First-principles data

Q: What does LDA give for cubic SrWF$_{6}$ [#225] (starting from the Fm-3m structure) (remark: doubtful: the average over energy may be far from the value at the Fermi level itself, and can even change the other way)?
A: The density of states within about 0.2 eV of the Fermi level is 1.840 states/eV per atom.